Calculated properties

r2SCAN+U run on Ca2FeTeO6 in P-1 finished: electrons per atom (filled shells, O 2p) = 5.2, band centre from the valence band top (filled shells, O 2p) = -3.83 eV
r2SCAN+rVV10 run on K4Ge(P2S6)2 in C2/c finished: elastic constant (C46) = 0.5 GPa
r2SCAN+U+rVV10 run on BaMnGe2Cl8 in P-1 finished: nearest neighbours (Ge–Cl) = 2.31 Å, nearest neighbours (Mn–Cl) = 2.46 Å, nearest neighbours (Ba–Cl) = 3.09 Å
r2SCAN+rVV10 run on Cs3H2I3 in P-1 finished: volume = 40 Å³/atom